When substitutional N at the O site in low-density amorphous InGaZnO4 (ρ = 5.53 g/cm³) (where the host O had one 1.85 Å bond to Ga and two bonds to Zn of 1.87 and 1.97 Å) is calculated with HISS (remark: a learned potential made the glass; not checked against measurements, and a related check on crystals missed; one site in one model), the ΔE for filling V_O with ½N2 (q = 0 → -1, EF = E_CBM, negative if favorable) is 0.42 eV and the ΔE for filling V_O with ½N2 (q = +2 → -1, EF = E_CBM, negative if favorable) is 0.20 eV. When substitutional Cl on the O site in amorphous In-Zn-O (In:Zn = 1:3) (O site with d(O–Zn) = 2.02 Å and d(O–In) = 2.11, 2.11, 2.45 Å in the defect-free cell) is calculated with HSE06 (relaxed in HSE06) (remark: a learned potential made the glass; not checked against measurements; one site in one model), the ΔE for filling V_O with ½Cl2 (q = 0 → +1, EF = E_CBM, negative if favorable) is -1.45 eV and the ΔE for filling V_O with ½Cl2 (q = +2 → +1, EF = E_CBM, negative if favorable) is -0.58 eV. When a substitutional fluorine impurity (F_O) in amorphous In-Ga-Zn-O of composition In:Ga:Zn = 1:4:1 (averaged over sites) is calculated with HSE06 (relaxed in HSE06) (remark: a learned potential made the glass; not checked against measurements), the ΔE for filling V_O with ½F2 (q = 0 → +1, EF = E_CBM, negative if favorable) is -4.15 eV and the ΔE for filling V_O with ½F2 (q = +2 → +1, EF = E_CBM, negative if favorable) is -4.84 eV. We ran HSE06 (relaxed in HSE06) on N on O's site in amorphous In-Ga-Zn oxide (In:Ga:Zn = 1:1:2) (at an O site originally bonded to Zn at 1.97 Å, In at 2.12 Å, In at 2.17 Å, In at 2.30 Å) (remark: a learned potential made the glass; not checked against measurements, and a related check on crystals missed; one site in one model) and found that its ΔE for filling V_O with ½N2 (q = 0 → -1, EF = E_CBM, negative if favorable) is 0.24 eV and its ΔE for filling V_O with ½N2 (q = +2 → -1, EF = E_CBM, negative if favorable) is 0.34 eV. We ran HSE06 hybrid DFT on N on O's site in amorphous In-Ga-Zn oxide (In:Ga:Zn = 3:1:1) (at an O site originally bonded to Ga at 2.00 Å, In at 2.19 Å, In at 2.32 Å, In at 2.34 Å) (remark: a learned potential made the glass; not checked against measurements, and a related check on crystals missed; one site in one model) and found that its ΔE for filling V_O with ½N2 (q = 0 → -1, EF = E_CBM, negative if favorable) is -0.09 eV and its ΔE for filling V_O with ½N2 (q = +2 → -1, EF = E_CBM, negative if favorable) is 0.66 eV. When a substitutional fluorine impurity (F_O) in amorphous In-Ga-Zn-O of composition In:Ga:Zn = 4:2:3 (O site, originally CN = 3 with r(O–In) = 2.05, 2.10, 2.11 Å) is calculated with DD-PBE0 (remark: a learned potential made the glass; not checked against measurements; one site in one model), the ΔE for filling V_O with ½F2 (q = 0 → +1, EF = E_CBM, negative if favorable) is -3.87 eV and the ΔE for filling V_O with ½F2 (q = +2 → +1, EF = E_CBM, negative if favorable) is -5.05 eV. When substitutional Cl on the O site in amorphous In-Ga-O (In:Ga = 1:1) (O site with d(O–Ga) = 2.02 Å and d(O–In) = 2.09, 2.17, 2.33 Å in the defect-free cell) is calculated with DD-PBE0 (remark: a learned potential made the glass; not checked against measurements; one site in one model), the ΔE for filling V_O with ½Cl2 (q = 0 → +1, EF = E_CBM, negative if favorable) is -0.40 eV and the ΔE for filling V_O with ½Cl2 (q = +2 → +1, EF = E_CBM, negative if favorable) is -2.66 eV. When F on O's site in amorphous In-Zn oxide (In:Zn = 1:1) (at an O site originally bonded to Zn at 1.97 Å, Zn at 1.98 Å, Zn at 2.02 Å, In at 2.21 Å) is calculated with DD-PBE0 (remark: a learned potential made the glass; not checked against measurements; one site in one model), the ΔE for filling V_O with ½F2 (q = 0 → +1, EF = E_CBM, negative if favorable) is -5.04 eV and the ΔE for filling V_O with ½F2 (q = +2 → +1, EF = E_CBM, negative if favorable) is -4.70 eV. We ran HSE06 hybrid DFT on substitutional N on the O site in amorphous In-Zn-O (In:Zn = 2:1) (where the host O had one 1.90 Å bond to Zn and two bonds to In of 2.05 and 2.08 Å) (remark: a learned potential made the glass; not checked against measurements, and a related check on crystals missed; one site in one model; includes a lasting rearrangement of the glass) and found that its ΔE for filling V_O with ½N2 (q = 0 → -1, EF = E_CBM, negative if favorable) is 1.18 eV and its ΔE for filling V_O with ½N2 (q = +2 → -1, EF = E_CBM, negative if favorable) is 1.76 eV. When substitutional N on the O site in amorphous In-Ga-O (In:Ga = 3:1) (average over 4 sites with 3 In and 1 Ga in the first shell of the replaced oxygen) is calculated with HSE06 hybrid DFT (remark: a learned potential made the glass; not checked against measurements, and a related check on crystals missed; the sites that gave a value needn't be typical), the ΔE for filling V_O with ½N2 (q = 0 → -1, EF = E_CBM, negative if favorable) is 0.42 eV. We ran HISS on a substitutional fluorine impurity (F_O) in amorphous In-Ga-Zn-O of composition In:Ga:Zn = 10:1:1 (O site with d(O–Zn) = 2.03 Å and d(O–In) = 2.13, 2.16, 2.37 Å in the defect-free cell) (remark: a learned potential made the glass; not checked against measurements; one site in one model) and found that its ΔE for filling V_O with ½F2 (q = 0 → +1, EF = E_CBM, negative if favorable) is -4.29 eV and its ΔE for filling V_O with ½F2 (q = +2 → +1, EF = E_CBM, negative if favorable) is -4.28 eV. When F on O's site in amorphous In-Ga-Zn oxide (In:Ga:Zn = 1:1:4) (at an O site originally bonded to Ga at 1.84 Å, Ga at 1.88 Å, Zn at 2.02 Å, Zn at 2.25 Å) is calculated with HSE06 (relaxed in HSE06) (remark: a learned potential made the glass; not checked against measurements; one site in one model; includes a lasting rearrangement of the glass), the ΔE for filling V_O with ½F2 (q = 0 → +1, EF = E_CBM, negative if favorable) is -4.38 eV and the ΔE for filling V_O with ½F2 (q = +2 → +1, EF = E_CBM, negative if favorable) is -4.69 eV.